DFT results

Zr2IrAuSn2 in R3m
functional: PBEsol
volume: 21.5 Å³ per atom